{"compound": "Pd at the coincidence interface of Cu(111) with Si-terminated 3C-SiC(111)", "system": "one solute atom per 0.72 nm², matched at 13:9 surface cells, rotated by 13.9°, SiC strained by -1.4% and -1.4%", "method": "RPBE", "remark": "the same calculation in r2SCAN missed its lab check; an idealized interface, with no sites tried inside the SiC; the conductor would break within itself first", "Rice-Wang strengthening energy per solute atom (positive = strengthening, negative = embrittling), solute remaining on the Cu surface [eV]": 0.13}
{"compound": "Zr2Ga3", "space_group": "Fdd2", "system": "r2SCAN structure, axes c < a < b", "method": "r²SCAN + spin-orbit coupling", "Sharvin conductance per unit area through the (001) plane [×10¹⁵ S/m²]": 0.482, "Sharvin conductance per unit area through the (100) plane [×10¹⁵ S/m²]": 0.339, "Sharvin conductance per unit area through the (010) plane [×10¹⁵ S/m²]": 0.311, "Sharvin conductance per unit area through the (110) plane [×10¹⁵ S/m²]": 0.337, "Sharvin conductance per unit area through the (101) plane [×10¹⁵ S/m²]": 0.447, "Sharvin conductance per unit area through the (011) plane [×10¹⁵ S/m²]": 0.463}
{"compound": "amorphous In-Ga oxide (In:Ga = 1:1)", "system": "O atom (bonded to 1 In and 2 Ga; 3.56 Å from the defect) at interstitial H (charge -1; as H on metal; nearest metals Ga at 1.7 Å, In at 2.0 Å, In at 2.7 Å, Ga at 3.0 Å and In at 3.6 Å)", "method": "r²SCAN", "remark": "not checked against measurements; a learned potential made the glass; usually not the lowest form at this charge; without the cell's charged background, about 0.2 eV higher per unit of positive charge; with the core hole its sign may differ", "initial-state O 1s core-level shift (CLS) from the mean O binding energy in the defect-free film [eV]": 0.13, "initial-state contribution to the O 1s binding energy shift, referenced to the same atom with no defect present [eV]": 0.04}
{"compound": "Si", "system": "Pd at a substitutional site, charge +1, spin 1/2, about C3v symmetry, nucleus: Si with 4 Si at 2.34 to 2.35 Å, 2.34 Å from the atom with the most spin, mean of 3 alike", "method": "HSE", "net unpaired spin inside the atomic Voronoi polyhedron [electrons]": 0.019, "PAW-sphere p spin population of the atom [electrons]": 0.001, "integrated d spin density inside the atomic PAW sphere [electrons]": 0.004}
{"compound": "(110)-oriented ZnF2 surface", "system": "ligand transfer F* + Si(CH3)4 → CH3* + SiF(CH3)3, which hands CH3 to a top Zn atom (originally bonded to 5 F), 1.65 nm² cell", "method": "RPBE//r²SCAN+rVV10", "remark": "not checked against measurements", "ΔE_ads before reaction (negative if bound) [eV]": 0.31, "reaction energy from the separated reactants to the separated products [eV]": 0.61, "reaction energy to the adsorbed products, referenced to the separated reactants, excluding desorption [eV]": 0.69, "desorption energy of the product molecule [eV]": -0.08}
{"compound": "Ag", "space_group": "Fm-3m", "system": "free-standing 0.62 nm thick (100) film, 3 atomic layers, 300 K, current along [001]", "method": "r²SCAN", "remark": "not checked against measurements", "conductance per unit width in the ballistic limit [G₀/nm]": 7.30, "Sharvin conductance per unit area [×10¹⁵ S/m²]": 0.918, "area-normalized ballistic conductance relative to bulk": 1.07, "electrical conductivity normalized to the bulk value for the same constant relaxation time": 0.952}
{"compound": "the gas-phase dissociation ZnHEt → ZnH + C2H5", "method": "CCSD(T)//ωB97X-D3(BJ)", "remark": "not checked against measurements", "bond dissociation energy (BDE) at 0 K [eV]": 3.01}
{"compound": "gas-phase dissociative electron attachment e⁻ + GaH3(OMe2) → GaH2(OMe2)⁻ (as loosely held pieces) + H", "method": "B2GP-PLYP-D3(BJ)//ωB97X-D3(BJ)", "remark": "not checked against measurements", "thermochemical threshold Eth(0 K) [eV]": 2.72}
{"compound": "amorphous SrTiO3", "system": "reaction Ti-O + H2O → Ti-OH + H-O of one molecule with one Ti-O bond, at one 1.83 Å bond picked as typical, with the attacked Ti bonded to 5 O, and the leaving O to 2 Ti and 2 Sr at angles of 90°, 94° and 129° to the bond", "method": "r²SCAN+rVV10", "remark": "not checked against measurements; a learned potential made the glass; other bonds change too; the search is unsure in glasses with a metal", "encounter complex energy relative to the infinitely separated molecule and glass [eV]": -0.24}
{"compound": "W2CoB2", "space_group": "Immm", "method": "r²SCAN", "remark": "not checked against measurements", "combined area of the spin-up and spin-down Fermi surfaces [Å⁻²]": 29.0, "Fermi velocity averaged over the Fermi surface [×10⁵ m/s]": 4.29, "N(EF) [states/(eV atom)]": 0.485}
{"compound": "structurally rearranged, initially clean (001) face of monoclinic HfO2 that has adsorbed 8.5 HCl molecules per square nanometer", "system": "1.05 nm² cell", "method": "r²SCAN+rVV10", "remark": "a rebuilt layer, which a real surface needn't reach", "mean QTAIM (Bader) atomic charge in the starting surface, surface Hf subsequently bonded to 1 added Cl [e]": 2.66, "mean QTAIM (Bader) atomic charge of surface Hf in the modified surface, 1 added Cl attached [e]": 2.71, "mean Hf–O back-bond length before modification, for back bonds that stay intact, surface Hf bonded to 1 of the added Cl [Å]": 2.116, "mean d(Hf–O) of intact back bonds, post-modification, surface Hf with 1 added Cl [Å]": 2.113}
{"compound": "amorphous In-Ga-Zn-O (In:Ga:Zn = 5:1:3)", "system": "In atom (bonded to 5 O; 2.88 Å from the defect) at interstitial H (charge +1; as a hydroxyl; nearest metals Zn at 2.4 Å, In at 2.7 Å, In at 2.9 Å, In at 2.9 Å and In at 2.9 Å)", "method": "r²SCAN", "remark": "such values missed their lab check, which had only other elements; a learned potential made the glass; includes a lasting rearrangement of the glass", "¹¹⁵In NQCC (C_Q) [MHz]": -291, "electric field gradient asymmetry parameter": 0.28}
{"compound": "4H-SiC", "space_group": "P6_3mc", "system": "Cl replacing C, on the 2b site with 4 Si neighbours at a mean 1.88 Å", "method": "HSE", "ZPL for capture of a valence-band hole (initial charge state +2) [eV]": 1.81, "lattice relaxation energy for hole capture by the +2 charge state [eV]": 0.44, "mean phonon energy Eph for capture of a hole by the +2 charge state [meV]": 71, "lower-bound Huang-Rhys factor for capture of a hole by the defect with charge +2": 6.2, "classical activation barrier to radiationless hole capture at a centre of charge +2 [eV]": 1.05, "emission peak energy for radiative hole capture in charge state +2 [eV]": 1.36}
{"compound": "self-trapped holes (a peroxide at charge +2) in amorphous In-Ga-Zn oxide (In:Ga:Zn = 4:1:1)", "system": "on atoms within a few Å of an O site at the top of the valence band, originally bonded to Zn at 1.98 Å, In at 2.05 Å, In at 2.13 Å, Fermi level at the conduction band minimum, against the perfect film", "method": "HISS", "remark": "a learned potential made the glass; not checked against measurements, and a related check on crystals missed; one site in one model", "energy of formation for charge state +2 [eV]": 3.29}
{"compound": "α-cristobalite SiO2 (101) with silanol number αOH = 4.9 nm⁻² (single silanols)", "system": "S atom (in C7H12HfNS; bonded to H and Hf; accepting an H bond from O, donating an H bond to O) of the adsorbed product of the step O-Hf(C5H5)(NMe2)2* + H2S → O-Hf(C5H5)(NMe2)(SH)* + HNMe2 (earlier: HfCp(NMe2)3 binds at O-H and loses NMe2 as HNMe2), coverage 0.61 per nm²", "method": "HSE06 ΔSCF on r²SCAN+rVV10 geometries", "remark": "its lab check passed, but had no case like this; the product may have lower forms", "S 2p3/2 core ionization energy (relative to the vacuum level of the surface with no adsorbate, calibrated using one experimental peak) [eV]": 167.90}
{"compound": "monoclinic As2Se3", "space_group": "P2_1/c", "system": "Cl interstitial, with the pure elements as reservoirs", "method": "r²SCAN+rVV10 with HSE06 band edges", "remark": "a lower state may be missing; not converged with the cell's size; not checked against measurements", "formation energy (EF = Eg/2) [eV]": 0.28, "stable charge state q at midgap EF [e]": -1}